PBEsol on r2SCAN+rVV10 geometries gives a free-standing (110) film of 8 cation layers cut from polar orthorhombic (Pca21) ZrO2 (polar axis c, with 1 × (O added as a peroxide) on each face per 37 Å² cell) (remark: not checked against measurements) an E_surf (mean of both faces, relative to the crystal and free O2 at 0 K) of 1.48 J m⁻², an energy measured from the monoclinic (P21/c) bulk and a reservoir of free O2 at 0 K of 481.1 meV per cation, a ΔE_bulk of the parent phase relative to the m-phase (P21/c) of 52.3 meV per cation, an adsorption energy per O atom as peroxide, relative to the bare film and O2 (negative if favorable) of -0.111 eV and an absolute value of the vacuum-level discontinuity across the film of 0.01 eV.

LDA on r2SCAN+rVV10 geometries predicts that a freestanding Hf0.5Zr0.5O2 membrane with (001) faces and 3 cation layers, derived from the polar oIII polymorph (Pca2_1) (polar c axis, layer-by-layer Hf/Zr ordering, OH⁻ and H⁺ adsorbed on the positive and negative faces respectively, each at 1 per 26 Å²) (remark: not checked against measurements) has an E_surf (mean of both faces, relative to the crystal and free H2O at 0 K) of 1.29 J m⁻², an energy measured from the monoclinic (P21/c) bulk and a reservoir of free H2O at 0 K of 754.3 meV per cation, a ΔE_bulk of the parent phase relative to the m-phase (P21/c) of 43.9 meV per cation and a reaction energy relative to the bare film per pair of charges added to the surfaces, with uptake of H2O (negative if favorable) of -3.740 eV.